First-principles data

Calculations on NaBiZn2F8 (Cmmm) with r2SCAN shifted to the HSE06 gap + SOC yield a direct optical absorption onset E_onset at 1 μm⁻¹ of 5.29 eV, a theoretical energy difference ΔE (absorption onset minus band gap) of 0.10 eV, a direct optical absorption onset E_onset at 10 μm⁻¹ of 5.33 eV, a direct absorption coefficient at 589 nm of 0.00 per μm and a maximum theoretical PV efficiency for a 0.5-micrometer-thick absorber (direct absorption only) of 0.0 %.
Calculations on CsPuSnF6 (P1) with r2SCAN shifted to the HSE06 gap yield a direct optical absorption onset E_onset at 1 μm⁻¹ of 3.99 eV, a theoretical energy difference ΔE (absorption onset minus band gap) of 0.25 eV, a direct optical absorption onset E_onset at 10 μm⁻¹ of 7.08 eV, a direct absorption coefficient at 589 nm of 0.00 per μm and a maximum theoretical PV efficiency for a 0.5-micrometer-thick absorber (direct absorption only) of 0.1 %.
Calculations on Na2CrMoO4 (P2/m) with r2SCAN+U shifted to the HSE06 gap yield a direct optical absorption onset E_onset at 1 μm⁻¹ of 3.22 eV, a theoretical energy difference ΔE (absorption onset minus band gap) of 0.22 eV, a direct optical absorption onset E_onset at 10 μm⁻¹ of 3.54 eV, a direct absorption coefficient at 589 nm of 0.00 per μm and a maximum theoretical PV efficiency for a 0.5-micrometer-thick absorber (direct absorption only) of 2.9 %.
With r2SCAN+rVV10 shifted to the HSE06 gap, we obtain for LiY4BiS8 (R3m) a direct optical absorption onset E_onset at 1 μm⁻¹ of 3.08 eV, a theoretical energy difference ΔE (absorption onset minus band gap) of 0.29 eV, a direct optical absorption onset E_onset at 10 μm⁻¹ of 3.68 eV, a direct absorption coefficient at 589 nm of 0.00 per μm and a maximum theoretical PV efficiency for a 0.5-micrometer-thick absorber (direct absorption only) of 3.3 %.
With r2SCAN+U shifted to the HSE06 gap, we obtain for Tl2InUI6 (R3) a direct optical absorption onset E_onset at 1 μm⁻¹ of 2.82 eV, a theoretical energy difference ΔE (absorption onset minus band gap) of 0.23 eV, a direct optical absorption onset E_onset at 10 μm⁻¹ of 3.03 eV, a direct absorption coefficient at 589 nm of 0.00 per μm and a maximum theoretical PV efficiency for a 0.5-micrometer-thick absorber (direct absorption only) of 5.9 %.
Calculations on RbKSiSeS2 (C2/m) with r2SCAN+rVV10 shifted to the HSE06 gap yield a direct optical absorption onset E_onset at 1 μm⁻¹ of 4.07 eV, a theoretical energy difference ΔE (absorption onset minus band gap) of 0.66 eV, a direct optical absorption onset E_onset at 10 μm⁻¹ of 4.64 eV, a direct absorption coefficient at 589 nm of 0.00 per μm and a maximum theoretical PV efficiency for a 0.5-micrometer-thick absorber (direct absorption only) of 0.1 %.
With r2SCAN+rVV10 shifted to the HSE06 gap, we obtain for C6H18Cl2CoN18O4 (P1) a direct optical absorption onset E_onset at 1 μm⁻¹ of 5.65 eV, a theoretical energy difference ΔE (absorption onset minus band gap) of 1.51 eV, a direct optical absorption onset E_onset at 10 μm⁻¹ of 6.52 eV, a direct absorption coefficient at 589 nm of 0.00 per μm and a maximum theoretical PV efficiency for a 0.5-micrometer-thick absorber (direct absorption only) of 0.0 %.
Calculations on NaSi2N3 (Cmc21) with r2SCAN shifted to the HSE06 gap yield a direct optical absorption onset E_onset at 1 μm⁻¹ of 6.54 eV, a theoretical energy difference ΔE (absorption onset minus band gap) of 0.78 eV, a direct optical absorption onset E_onset at 10 μm⁻¹ of 6.90 eV, a direct absorption coefficient at 589 nm of 0.00 per μm and a maximum theoretical PV efficiency for a 0.5-micrometer-thick absorber (direct absorption only) of 0.0 %.
Calculations on PbMg(CO3)2 (R-3) with r2SCAN shifted to the HSE06 gap + SOC yield a direct optical absorption onset E_onset at 1 μm⁻¹ of 5.29 eV, a theoretical energy difference ΔE (absorption onset minus band gap) of 0.10 eV, a direct optical absorption onset E_onset at 10 μm⁻¹ of 5.29 eV, a direct absorption coefficient at 589 nm of 0.00 per μm and a maximum theoretical PV efficiency for a 0.5-micrometer-thick absorber (direct absorption only) of 0.0 %.
With r2SCAN shifted to the HSE06 gap, we obtain for KNaLaTaO5 (P4/nmm) a direct optical absorption onset E_onset at 1 μm⁻¹ of 5.86 eV, a theoretical energy difference ΔE (absorption onset minus band gap) of 0.71 eV, a direct optical absorption onset E_onset at 10 μm⁻¹ of 6.43 eV, a direct absorption coefficient at 589 nm of 0.00 per μm and a maximum theoretical PV efficiency for a 0.5-micrometer-thick absorber (direct absorption only) of 0.0 %.
With r2SCAN shifted to the HSE06 gap, we obtain for Bi6TiO8(PO4)2 (C2) a direct optical absorption onset E_onset at 1 μm⁻¹ of 4.44 eV, a theoretical energy difference ΔE (absorption onset minus band gap) of 0.39 eV, a direct optical absorption onset E_onset at 10 μm⁻¹ of 4.75 eV, a direct absorption coefficient at 589 nm of 0.00 per μm and a maximum theoretical PV efficiency for a 0.5-micrometer-thick absorber (direct absorption only) of 0.0 %.
With r2SCAN shifted to the HSE06 gap, we obtain for double perovskite LiLa2SbO6 a direct optical absorption onset E_onset at 1 μm⁻¹ of 6.30 eV, a theoretical energy difference ΔE (absorption onset minus band gap) of 0.29 eV, a direct optical absorption onset E_onset at 10 μm⁻¹ of 6.42 eV, a direct absorption coefficient at 589 nm of 0.00 per μm and a maximum theoretical PV efficiency for a 0.5-micrometer-thick absorber (direct absorption only) of 0.0 %.